| formula | system | functional | remark | binding energy to a neighboring Ru vacancy (positive = attractive) [eV] | migration barrier into a neighboring Ru vacancy [eV] |
|---|---|---|---|---|---|
| Na on Ru's site in amorphous Ru70Ta30 | mean over sites | r²SCAN | not checked against measurements; a learned potential made the glass; only 1 site gave a value; sites were chosen for an easy hop of the host's atom | 0.44 | 0.36 |
| Ti on Ru's site in amorphous Ru50Ti50 | mean over sites | PBEsol on r²SCAN geometries | not checked against measurements; a learned potential made the glass; only 2 sites gave a value; sites were chosen for an easy hop of the host's atom | -0.40 | 0.48 |